With rev-vdW-DF2, we obtain for the surface reaction CH3CHNCH3_ads → CH3CNCH3_ads + H_ads on single-crystal Ru(10-11) (remark: this method missed its lab check) an ETS − EIS, with the adsorbed reactant as initial state of 0.08 eV and a TS energy vs. gas-phase reactant of -2.20 eV.

With r²SCAN+rVV10//rev-vdW-DF2, we obtain for the reaction Mo(PhEt)2* → Mo(cyclo[C(CHCH3)CHCHCHCHCH])(PhEt)* + H* on Mo(110) precovered with 4.6 NH per nm² (1.75 nm² cell, PhEt: ethylbenzene) (remark: the same calculation in rev-vdW-DF2 missed its lab check on clean surfaces' barriers) an ETS − EIS, with the adsorbed reactant as initial state of 0.14 eV and an ETS(covered) − ETS(clean), both relative to the gas phase of 0.93 eV.